Computed values

Crystal, Space group, System, Method, E_form [eV]
CaNi4O8, R-3m, "neutral O vacancy, O-rich", r2SCAN, 1.52
CuCd2InS4, I-42m, "neutral Cu vacancy, Cu-rich", r2SCAN, 0.90
Sn3Ti2O10, No. 113, "neutral V_O center, O-rich conditions", r2SCAN, 4.33
Mo3Zn2Li2O12, No. 2, "neutral V_Zn center, Zn-rich conditions", r2SCAN+U, 6.53
UFeSr2O6, No. 14, "neutral V_O center, O-rich conditions", r2SCAN+U, 4.24
RhFeZnO4, No. 74, "neutral V_O center, O-rich conditions", r2SCAN+U, 3.79
Ir2Pr2Li, No. 71, "neutral V_Pr center, Pr-rich conditions", r2SCAN, 3.13
ScCrTeO6, P-31c, "neutral O vacancy, O-rich", r2SCAN, 3.49
ZrCaGeO5, No. 2, "neutral V_O center, O-rich conditions", r2SCAN, 4.10
SmNa3Cl6, No. 146, "neutral V_Sm center, Sm-rich conditions", r2SCAN, 12.44
ZnCd2S3, No. 44, "neutral V_Cd center, Cd-rich conditions", r2SCAN+rVV10, 4.31
ZrHf2N2, No. 166, "neutral V_N center, N-rich conditions", r2SCAN, 3.97
wurtz-stannite CZSiS, -, "neutral V_Cu center, Cu-rich conditions", r2SCAN, 0.52
osbornite (titanium mononitride), -, "neutral V_N center, N-rich conditions", r2SCAN, 3.05
GaCdAgTe3, No. 8, "neutral V_Cd center, Cd-rich conditions", r2SCAN+rVV10, 1.23
Mg5Te4S, No. 82, "neutral V_S center, S-rich conditions", r2SCAN+rVV10, 4.72
WTiCa2O6, No. 14, "neutral V_O center, O-rich conditions", r2SCAN, 5.98
Ba3In2O6, I4/mmm, "neutral O vacancy, O-rich", r2SCAN+rVV10, 3.89
Hf4Ca4O11, No. 6, "neutral V_Hf center, Hf-rich conditions", r2SCAN, 3.51
TaHfN2, No. 57, "neutral V_N center, N-rich conditions", r2SCAN, 3.06
Ca3TeO6 (tricalcium tellurate), No. 148, "neutral V_O center, O-rich conditions", r2SCAN+rVV10, 4.13
Ni5Co2Li, No. 42, "neutral V_Ni center, Ni-rich conditions", r2SCAN, 1.49
CuIrCa, No. 74, "neutral V_Ca center, Ca-rich conditions", r2SCAN, 1.92
CrInMgO4, No. 74, "neutral V_Cr center, Cr-rich conditions", r2SCAN, 6.88